DFT results

1. tetragonal Sc$_4$Se$_3$Si [I4/mmm, tetragonal], neutral Si antisite on the Se site (site 2 of 2), 32-atom supercell, referenced to the pure elements: HSE06 (remark: doubtful: it includes the strain energy of another functional's geometry) energy of formation 1.69 eV